When a single W atom adsorbed on the Mo(110) surface at a biaxial tensile strain of 1.5% is calculated with r²SCAN+rVV10, the nearest-neighbour distance to Mo at the saddle point for the most facile hop is 2.35 Å, the height above the topmost atom of the clean surface at the saddle point of the lowest-barrier hop is 1.81 Å, the QTAIM (Bader) charge at the saddle point of the lowest-barrier hop is -0.19 e and the abs(m_s) of the adatom from Hirshfeld partitioning, saddle point of the lowest-barrier hop is 0.00 μB. When a single adsorbed molybdenum atom on a pseudomorphic molybdenum double layer supported on Ru(0001) is calculated with r²SCAN+rVV10 (remark: the adatom is partly embedded, or the surface buckles under it; the added element's arrangement is assumed), the nearest-neighbour distance to Mo at the preferred adsorption site is 2.39 Å, the adsorption height at the most stable site, measured from the clean surface's topmost atom is 1.77 Å, the Bader partial charge at the energetically preferred site is -0.01 e and the magnitude of the adatom's Hirshfeld magnetic moment (spin only) at the lowest-energy site is 0.00 μB.